Calculated properties

- InGaZnO4 with an amorphous structure, O atom (bonded to 1 Ga and 2 Zn; 2.54 Å from the defect) at interstitial H (charge +1; as a hydroxyl; nearest metals Ga at 2.3 Å, In at 2.6 Å, Ga at 2.6 Å, Zn at 2.7 Å and Ga at 2.9 Å): DFT-r2SCAN (remark: not checked against measurements; a learned potential made the glass; without the cell's charged background, about 0.2 eV higher per unit of positive charge; with the core hole its sign may differ) O 1s BE shift (initial state only) vs. mean O BE of the defect-free film -0.25 eV, O 1s BE shift (initial state only, same atom, defective minus pristine) 0.03 eV